Simulation summary

tetragonal LaCo2BGe (I4mm) | MS2 | calculated bandgap 0.00 eV